Simulation summary

α-Al2O3 [R-3c], La on Al's site next to La on Al's site, charge -1, spin 1/2, about C1 symmetry, nucleus: Al with 6 O at 1.80 to 2.06 Å, 3.39 Å from the atom with the most spin; DD-PBE0 on HSE06 geometries; quadrupole coupling eQVzz/h of ²⁷Al -11.7 MHz; net spin on the atom (in its Voronoi cell) 0.006 electrons
wurtzite aluminum nitride, (Y_Al + Sc_Al) complex, charge -1, spin 1/2, about C1 symmetry, nucleus: Al with 4 N at 1.85 to 1.90 Å, 3.16 Å from the atom with the most spin; HSE; quadrupole coupling eQVzz/h of ²⁷Al -2.96 MHz; field-gradient asymmetry η 0.34; net spin on the atom (in its Voronoi cell) 0.006 electrons; net s spin on the atom (in its PAW sphere) 0.003 electrons; net p spin on the atom (in its PAW sphere) 0.002 electrons